Simulation summary

Compound; Space group; Method; Net magnetic moment [μB per atom]
As3CoO9; Cc; r²SCAN; 0.00